DFT results

We ran MACE-MPA-0 (machine-learned potential) on ordered Ge<sub>0.5</sub>Si<sub>0.5</sub>O<sub>2</sub> (P-42<sub>1</sub>m, No. 113) and found that its bulk modulus is 244 GPa.